Formula & Symmetry & System & Method & Remark & Result & lab value \\
\hline
B$_2$CoFe & Pmn2$_1$, No. 31 & - & GGA-PBEsol & - & lattice parameter a 2.985 Å; cell parameter along the b axis 5.212 Å; lattice parameter c 3.920 Å & - \\
MoN$_2$Ru & P6$_3$/mmc, No. 194 & neutral N vacancy ($\mathrm{V_{N}}$), 32-atom cell, μ$_i$ = μ$_i$(pure element) & PET-MAD-S 1.6 (machine-learned potential) & - & formation energy E$_f$ 0.19 eV & - \\
Zr$_2$Si (dizirconium silicide) & I4/mcm, No. 140 & (101) surface plane, 10.3 Å thin film & PET-MAD-S 1.6 (machine-learned potential) & - & surface energy per unit area 2.03 J/m^2 & - \\
Sb2SeTe2 & Pm & sheet, 1 layer & PBE+D3(BJ) & - & mean nearest-neighbor separation 2.932 Å; vertical height h between the lowest and highest atoms 7.335 Å; lattice parameter a 4.161 Å; cell parameter along the b axis 7.199 Å & - \\
AuCoNi$_2$Sn$_4$ & P2/m, No. 10 & - & r²SCAN & doubtful: it includes the strain energy of another functional's geometry & enthalpy of mixing ΔH$_{mix}$ from the P2/m end members AuNi$_3$Sn$_4$ and AuCo$_3$Sn$_4$ -13.70 meV atom⁻¹ & - \\
GaSc2AlO6 & R3 & - & SevenNet-0 (machine-learned potential) & - & ΔE$_f$ -2.98 eV atom⁻¹ & - \\
WO$_3$ (tungstic oxide) & P4/mmm, No. 123 & neutral W interstitial ($\mathrm{W_{i}}$), -0.5% biaxial strain in the (001) plane, 32-atom supercell & GGA-PBEsol & - & max. atomic spin moment m$_s$ 1.820 μB & - \\
O$_6$ReW & Cmmm, No. 65 & - & revTPSS & - & density of states within about 0.4 eV of the Fermi energy 0.211 states/eV per atom & - \\
ScAlO3 & R3c & (11-20) surface, 5.1 Å film & GGA-PBE & - & calculated direct band gap 3.562 eV & - \\
PbZrSe2S & Cm & - & LDA & doubtful: it includes the strain energy of another functional's geometry & enthalpy of mixing ΔH$_{mix}$ from the R3m end members PbZrS$_3$ and PbZrSe$_3$ -12.06 meV atom⁻¹ & - \\
AlGa$_2$Sb$_3$ & P3m1, No. 156 & (11-20) surface plane, 6.6 Å thin film & LDA & doubtful: it includes the strain energy of another functional's geometry & surface energy per unit area 0.71 J/m^2 & - \\
LiNiZn2 & Fm-3m & W substituting for Li, 12.5% W & LDA & - & density of states within about 0.4 eV of the Fermi energy 0.448 states/eV per atom & - \\
AsFeSY & P4/nmm, No. 129 & - & GGA-PBEsol & - & density of states within about 0.2 eV of the Fermi energy 0.599 states/eV per atom; spin polarisation near the Fermi level -54.87 %; max. atomic spin moment m$_s$ 1.779 μB & - \\
Mn2InB2 & Cmmm & (100) surface, 4.3 Å film & GGA-PBEsol & doubtful & workfunction 4.54 eV & - \\
O$_3$S$_2$SeTiZr & - & sheet & GGA-PBEsol & - & VBM depth below vacuum 4.99 eV & - \\
ordered Ga$_{0.8}$Al$_{0.2}$As & Imm2, No. 44 & (100) surface plane, 4.0 Å thin film & GGA-PBEsol & - & calculated E$_g$ 1.62 eV & Ga0.8Al0.2As (alloy, F-43m): band gap 1.76 eV (film, low temperature, -400 mV bias, photocurrent onset) \\
CGe$_2$Si$_5$ & I-4, No. 82 & neutral Li interstitial ($\mathrm{Li_{i}}$), 32-atom cell, μ$_i$ = μ$_i$(pure element) & GGA-PBEsol & doubtful: it includes the strain energy of another functional's geometry & formation energy E$_f$ 0.27 eV & - \\
ordered W$_{0.25}$Mo$_{0.75}$S$_2$ & Pmm2, No. 25 & - & PBE0 & - & calculated widest band gap in the vicinity of the Fermi level 2.050 eV; calculated E$_{LUMO}$ − E$_{HOMO}$ 2.050 eV & - \\
Br$_8$Li$_6$V & Fm-3m, No. 225 & - & PET-OMat-S (machine-learned potential) & - & ΔE$_f$ -1.52 eV atom⁻¹ & - \\
Al$_9$CoEuPd & P-6m2, No. 187 & neutral Pd interstitial ($\mathrm{Pd_{i}}$), cell size N$_{atoms}$ = 24 & GGA-PBEsol & doubtful & density of states within about 0.4 eV of the Fermi energy 0.516 states/eV per atom; spin polarisation near the Fermi level 46.70 % & - \\
CsMn2P2 & I4/mmm & (101) surface, 11.1 Å film & GGA-PBEsol & - & workfunction 3.76 eV & - \\
C$_2$SiTa & P3m1, No. 156 & As incorporated on the C sublattice ($\mathrm{As_{C}}$) (site 5 of 6), on 1 of 18 sublattice sites & GGA-PBE & doubtful: it includes the strain energy of another functional's geometry & ΔE$_{sub}$ 1.28 eV & - \\
ordered Al$_{0.625}$In$_{0.125}$Ga$_{0.25}$P$_{0.75}$As$_{0.25}$ & P1, No. 1 & neutral As antisite on the P site ($\mathrm{As_{P}}$) (site 6 of 6), 32-atom cell, μ$_i$ = μ$_i$(pure element) & r²SCAN & - & formation energy E$_f$ 0.17 eV & - \\
ScGaO3 & R32 & - & MACE-MPA-0 (machine-learned potential) & - & shear modulus (VRH average) 76.42 GPa; Young's modulus E in the Hill approximation 200.4 GPa; c$_{11}$ 304.9 GPa; c$_{12}$ 140.8 GPa; c$_{13}$ 112.1 GPa; c$_{33}$ 264.7 GPa & - \\